With PBEsol+D3(BJ), we obtain for the (0001) Cu$_3$In surface (space group P6$_3$/mmc) (4.3 Å thick film) a density of states within about 0.2 eV of the Fermi level of 0.436 states/eV per atom. With DFT-PBEsol, we obtain for the (100) AuAg$_4$In surface (space group C2/m) (8.7 Å thick film) a density of states within about 0.2 eV of the Fermi level of 0.284 states/eV per atom. Calculations on the (10$\bar{1}$0) Mg$_4$Pt$_2$PdAu surface (space group R$\bar{3}$m) (3.9 Å thick film) with DFT-PBEsol (remark: doubtful) yield a density of states within about 0.2 eV of the Fermi level of 0.329 states/eV per atom. Calculations on Au5Ag2Cu (space group I4/mmm) with HISS (remark: doubtful) yield a density of states within about 0.2 eV of the Fermi level of 0.190 states/eV per atom. Calculations on the (100) surface of CaRhSb2 (space group P4/nmm) (8.6 Å film) with vdW-DF3-opt1 (remark: doubtful) yield a density of states within about 0.2 eV of the Fermi level of 0.312 states/eV per atom. With DFT-r2SCAN, we obtain for the (11$\bar{2}$0) Ni$_5$Cu surface (space group P$\bar{6}$m2) (7.4 Å thick film) a density of states within about 0.2 eV of the Fermi level of 1.039 states/eV per atom, a spin polarisation near the Fermi level of -69.33 % and a largest spin moment on one atom of 0.936 μB. With DFT-PBEsol, we obtain for Sc$_3$SiN (space group P4/mbm) a density of states within about 0.2 eV of the Fermi level of 0.759 states/eV per atom, a shear modulus (Hill average) of 78.35 GPa, a Young's modulus (Hill average) of 194.8 GPa, an elastic constant C11 of 233.6 GPa, an elastic constant C12 of 76.83 GPa and an elastic constant C13 of 74.54 GPa. Calculations on Ta$_4$Ru$_5$Zn (space group P4/mmm) with HSE12 (remark: doubtful) yield a density of states within about 0.2 eV of the Fermi level of 0.501 states/eV per atom.